* Sc3InGa4N8 [P1]: PBEsol enthalpy of mixing ΔH_mix from the Cm end members InGaN2 and ScGaN2 11.70 meV atom⁻¹
* triclinic ScInGa2N4 [P1]: PBEsol enthalpy of mixing ΔH_mix from the Cm end members InGaN2 and ScGaN2 6.743 meV atom⁻¹